r2SCAN predicts that interstitial Ni at the Ga core of the perfect 60° dislocation in GaAs [F-43m] (Burgers vector 1/2⟨110⟩, line along ⟨110⟩, glide plane (111), core structure: glide set, with a 5/7 ring and a single period, one defect per 16.0 Å of line) has a distance from Ni to its nearest atom (at the core, charge 0) of 2.38 Å, a Löwdin charge of Ni (at the core, charge 0) of 0.59 e, a distance of its best site from the core's centre (charge 0) of 1.4 Å and an excess Voronoi volume of its best site in the clean core (charge 0) of 4.3 %.